Sc4InAlN6 (Pmm2), neutral N vacancy (site 2 of 6), 48-atom cell, from the pure elements
functional: HSE06
remark: doubtful: it includes the strain energy of another functional's geometry
energy of formation: 4.17 eV

Cu5Al2Si (I4/mmm), (100) surface, 3.8 Å film
functional: HSE06
density of states N(E) averaged over approximately EF ± 0.2 eV: 0.381 states/eV per atom

triclinic Au3O6Sc (P-1), Pt on the Au site (site 1 of 3), 1 in 9
functional: TM
remark: doubtful: it includes the strain energy of another functional's geometry
substitutional energy: -0.37 eV

tetragonal NbO8Sr6 (I4/mmm)
functional: optPBE-vdW
density of states N(E) averaged over approximately EF ± 0.4 eV: 0.446 states/eV per atom

trigonal Hf4SSe9Zr (P3m1), neutral Zr-on-Hf antisite defect (site 4 of 4), 45-atom cell, from the pure elements
functional: LDA
remark: doubtful: it includes the strain energy of another functional's geometry
energy of formation: -0.14 eV

tetragonal Co3Fe4 (I4/mmm)
functional: PBEsol
bulk elastic modulus: 218 GPa

tetragonal Nb4W5 (100) (I4/mmm), 9.6 Å film
functional: PBEsol
work function: 4.07 eV

HfZr2Fe6Al3 (Immm)
functional: PBEsol
bulk elastic modulus: 181 GPa

orthorhombic AlFe2Pt3 (010) (Cmmm), 5.8 Å film
functional: PBEsol
magnetic moment: 1.13 Bohr magnetons per atom

ScIn3GaN5 (Imm2), (100) surface, 3.4 Å film
functional: HSE06
remark: doubtful: the cells may differ in a second way, such as a distortion that only some of them made, so their differences needn't come from the stated change
calculated min. direct gap: 2.046 eV

tetragonal In5Se8 (I-4m2)
functional: r²SCAN
remark: doubtful: the cells may differ in a second way, such as a distortion that only some of them made, so their differences needn't come from the stated change
density of states N(E) averaged over approximately EF ± 0.4 eV: 0.640 states/eV per atom

TiTaIr2Co4 (Pmm2)
functional: r²SCAN
calculated E_gap: 0.00 eV

monoclinic ordered In0.5Al0.5N (Cm)
functional: GW (G0W0@HSE06)
calculated widest gap in the density of states around EF: 2.808 eV
calculated HOMO-LUMO energy gap ΔEHL: 2.808 eV
expt.: In0.5Al0.5N (alloy, wurtzite, P63mc): optical gap 2.56 eV (film, sputtered on sapphire, degenerate n-type 10^20-10^21 cm-3, Burstein-Moss shifted)

tetragonal BiCa8Sb5 (I-4), neutral Bi-on-Ca antisite defect (site 2 of 2), 28-atom cell
functional: PBEsol
density of states N(E) averaged over approximately EF ± 0.4 eV: 0.530 states/eV per atom

tetragonal As4Ga2MgSn (I-42m), Cd on the Ga site, 1 in 10
functional: PBEsol
calculated widest gap in the density of states around EF: 0.324 eV
calculated HOMO-LUMO energy gap ΔEHL: 0.000 eV

L10 AuCu (P4/mmm), Si on the Cu site, 1 in 16
functional: BEEF-vdW
density of states N(E) averaged over approximately EF ± 0.4 eV: 0.308 states/eV per atom

rhombohedral Sc2Te3 (R-3)
functional: r²SCAN
a-axis lattice constant: 7.196 angstrom
c-axis length: 20.52 angstrom
mass density: 5.118 g/cm³
average nearest-neighbor distance: 2.914 angstrom
mean Sc–neighbor distance (6 nearest neighbors): 2.934 angstrom
expt.: Sc2Te3 (hexagonal): density 5.29 g/cm³ (298 K)

tetragonal RuSn2 (I4/mcm)
functional: r2SCAN+rVV10
formation energy: -0.14 eV per atom

monoclinic Cl6K2Pu (110) (C2/m), 11.7 Å film
functional: TASK
maximum site-projected spin moment: 4.483 Bohr magnetons

MgLa2Cu4Si3 (P-4m2)
functional: r2SCAN+SOC
density of states N(E) averaged over approximately EF ± 0.4 eV: 0.418 states/eV per atom

TiNi3Zn2 (P-3m1), Ag substituting for Zn (site 1 of 3), 1 in 12
functional: PBEsol
density of states N(E) averaged over approximately EF ± 0.4 eV: 0.685 states/eV per atom

tetragonal PdRh4Ta5 (110) (P4/mmm), 8.0 Å film
functional: r²SCAN
calculated E_gap: 0.00 eV

CrNbRuTa, thin film exposing the (110) face, about 11 Å thick, with Mn for the outermost Cr
functional: SG4
work function: 4.50 eV

trigonal AtCoO6Sr (11-20) (P312), 5.2 Å film
functional: HSE06
conduction band minimum below the vacuum level: 4.68 eV